| formula | symmetry | system | method | remark | result | measured |
|---|---|---|---|---|---|---|
| Ca3MgO4 | Pmmm | Au substituting for Mg, 1 in 4 | DFT (PBEsol) | - | calculated largest energy gap near the Fermi level 1.473 eV; calculated energy gap between occupied and unoccupied states 0.161 eV | - |
| ScBiSb₂Se₆ | - | neutral v_Sb defect (3-fold site) in a sheet, periodic cell with 20 atoms | mTASK | - | calculated largest energy gap near the Fermi level 1.573 eV; calculated energy gap between occupied and unoccupied states 0.000 eV | - |
| AgAlGeO4 | I-4 | Pb substituting for Al, 1 in 5 | r2SCAN+rVV10 | - | calculated largest energy gap near the Fermi level 1.426 eV; calculated energy gap between occupied and unoccupied states 0.089 eV | - |
| GeBi₂Te₄ | R3̄m, rhombohedral | Ag_Bi defect, on 1 of 8 sublattice sites | HSE06 hybrid DFT | - | calculated largest energy gap near the Fermi level 0.940 eV; calculated energy gap between occupied and unoccupied states 0.000 eV | undoped GeBi2Te4 (R-3m): band gap 0.23 eV |
| PtN2 | Pa-3 | Lu substituting for Pt, 1 in 8 | DFT (PBEsol) | - | calculated largest energy gap near the Fermi level 0.450 eV; calculated energy gap between occupied and unoccupied states 0.000 eV | - |
| Cd₆Se₅Te | Pm, monoclinic | - | PBEsol0 | - | calculated largest energy gap near the Fermi level 1.722 eV; calculated energy gap between occupied and unoccupied states 1.722 eV | - |
| zirconium vanadate | Pa3̄, cubic | Re_Zr defect, on 1 of 4 sublattice sites | SCAN+rVV10 | - | calculated largest energy gap near the Fermi level 2.220 eV; calculated energy gap between occupied and unoccupied states 0.000 eV | undoped ZrV2O7 (Pa-3): optical gap 2.05 eV (ceramic, 298 K, UV-vis absorption) |
| YScO3 | R-3 | - | LC-ωPBE | - | calculated largest energy gap near the Fermi level 11.77 eV; calculated energy gap between occupied and unoccupied states 11.77 eV | YScO3 (phase not stated): band gap 5.8 eV (film, co-sputtered on Ge) |
| InAlS₂ | Ima2, orthorhombic | Zn_Al defect, on 1 of 8 sublattice sites | r2SCAN meta-GGA | - | calculated largest energy gap near the Fermi level 1.409 eV; calculated energy gap between occupied and unoccupied states 0.000 eV | - |
| CsAuTeSe₂ | C2/c, monoclinic | - | PBE0 | - | calculated largest energy gap near the Fermi level 2.641 eV; calculated energy gap between occupied and unoccupied states 2.641 eV | - |
| Na₂CdSnCl₆ | R3, rhombohedral | neutral Sn_Na defect (site 2 of 2), periodic cell with 30 atoms | DD-RSH-CAM | doubtful: the cell may not be fully relaxed | calculated largest energy gap near the Fermi level 3.007 eV; maximum local spin moment 0.302 Bohr magnetons | - |
| Cu₃As₂O₈ | P1̄, triclinic | - | HSE06 hybrid DFT | not the ground state | calculated largest energy gap near the Fermi level 3.337 eV; calculated energy gap between occupied and unoccupied states 3.337 eV; maximum local spin moment 0.788 Bohr magnetons | - |
| w-BN | P63mc | Fe substituting for B, 1 in 36 | HSE06 hybrid DFT | - | calculated largest energy gap near the Fermi level 2.966 eV; calculated energy gap between occupied and unoccupied states 2.966 eV; cell spin magnetic moment 5 Bohr magnetons; maximum local spin moment 3.622 Bohr magnetons | undoped BN (phase not stated): band gap 6.0 eV |
| tetragonal lead titanate | - | Ce_Ti defect, 12.5% Ce doping | B1WC | - | calculated largest energy gap near the Fermi level 2.769 eV; calculated energy gap between occupied and unoccupied states 2.769 eV | - |
| CsAlCl4 | Pnma | Te substituting for Cl (site 1 of 3), 1 in 32 | HISS | - | calculated largest energy gap near the Fermi level 3.110 eV; calculated energy gap between occupied and unoccupied states 1.945 eV; cell spin magnetic moment 1 Bohr magnetons; maximum local spin moment 0.461 Bohr magnetons | - |
| Ba₄Sn₃O₁₀ | I4/mmm, tetragonal | In_Sn defect (site 1 of 2), on 1 of 6 sublattice sites | r2SCAN meta-GGA | - | calculated largest energy gap near the Fermi level 2.498 eV; calculated energy gap between occupied and unoccupied states 0.000 eV | - |